| crystal | symmetry | case | method | remark | result |
|---|---|---|---|---|---|
| Rh (rhodium) | Fm-3m, cubic | (331) facet, off-cut from (111), not reconstructed | DFT-PBEsol | not checked against measurements | surface energy 2.8 J/m² |
| an isolated pair of neutral P and Nb atoms | - | lowest electronic state found, spin-unrestricted | scalar-relativistic r²SCAN | - | ⟨S²⟩(R = 1.1 Å) 2.00; ⟨S²⟩(R = 1.2 Å) 1.01; ⟨S²⟩(R = 1.3 Å) 6.01; ⟨S²⟩(R = 1.4 Å) 6.01; ⟨S²⟩(R = 1.5 Å) 2.01; ⟨S²⟩(R = 1.6 Å) 2.01 |
| an O vacancy with added N near the interface of amorphous HfO2 on amorphous In2O3 | - | 0.0 Å into the amorphous HfO2 from interface 1 | HISS | one site in one model; a metastable level in HSE06; the same calculation in HSE06 missed its lab check | (+1/0) charge transition level above the VBM of amorphous In2O3 2.59 eV; (0/-1) charge transition level above the VBM of amorphous In2O3 2.14 eV |
| Ni2Si (dinickel silicide) | Pnma, orthorhombic | V_Ni-V_Si divacancy | DFT (r2SCAN) | this method missed its lab check on diffusion in compounds; a lower path may exist | c-axis migration barrier 1.06 eV; E_a of diffusion along [001], formation energy included, stoichiometric material at 300 °C 2.83 eV; activation energy for c-axis migration, measured from the lowest-lying metastable configuration on the path 0.97 eV |
| slab model of the tetragonal ZrO2 (112) surface (P42/nmc, free-standing, 8 cation layers) | - | H2O adsorbed on both surfaces at 1 per 37 Å² each, indexed to lattice parameters 3.6, 3.6 and 5.2 Å | one-shot HSE06 on r²SCAN+rVV10 orbitals and geometries | not checked against measurements; it may have no barrier to the lower form; sensitive to the arrangement of H; only metastable | ionisation potential shift relative to the clean slab (measured from the bulk valence band maximum, averaged over the two faces) 1.41 eV |
| the reaction HCO* → CH* + O* on Ni/Si-terminated NiSi(111) | - | - | RPBE//rev-vdW-DF2 | - | forward barrier E_a,fwd, referenced to the adsorbed reactant 0.75 eV |
| one Au atom on free-standing graphene with a six-atom hole (one ring) whose 6 rim atoms each carry one F | - | - | HSE06+rVV10 on r²SCAN+rVV10 geometries | not checked against measurements | permeation barrier across the sheet, referenced to the landing site 1.96 eV |
| hydrogenated amorphous silicon carbide (SiC:H) with 42% H (modelled as Si40C44H60) | - | reaction Si-Si + NH3 → Si-NH2 + H-Si of one molecule with one Si-Si bond, at one 2.21 Å bond picked as typical, with the attacked Si bonded to 1 H, 2 C and 1 Si, and the leaving Si to 3 C and 1 Si at angles of 88°, 100° and 115° to the bond, with the molecule beside it, before it reacts | r²SCAN+rVV10 | the glass is a bond-switching model | Bader charge on the attacked Si atom 1.67 e; leaving Si Bader charge 2.29 e; net atomic charge of the molecule's N from Bader analysis -1.17 e; Bader charge on the transferred H atom 0.39 e |
| dissociation of an isolated PtO3 molecule into PtO2 and O⁻ upon capture of a free electron | - | - | ωB97M-V//ωB97X-D3(BJ) | not checked against measurements | thermodynamic threshold energy at 0 K 0.87 eV |
| the aqueous conversion of [Mo(OH)3(H2O)3]⁺ (distorted octahedral, triplet) to [Mo(OH)3(H2O)2]⁺ (trigonal bipyramidal, triplet) | - | balanced by liquid water | ωB97M-V/SMD//B3LYP-D4 with no outer waters | not checked against measurements | standard Gibbs energy change (ΔG°, 25 °C) -0.7 kJ/mol |
| oxygen vacancy with incorporated sulfur near the interface of amorphous SiO2 on amorphous InGaZnO4, model 2 | - | d_int = 6.6 Å (in a-InGaZnO4, from interface #1) | TASK | one site in one model; one charge is only metastable; the glass itself may hold the carrier; the same calculation in HSE06 missed its lab check | (+1/0) charge transition level above the VBM of amorphous InGaZnO4 -0.27 eV |
| electron-impact fragmentation of SbOCl gas into the cation SbO⁺ and the atomic anion Cl⁻ | - | - | ωB97M-V//ωB97X-D3(BJ) | not checked against measurements | thermodynamic threshold energy at 0 K 7.94 eV |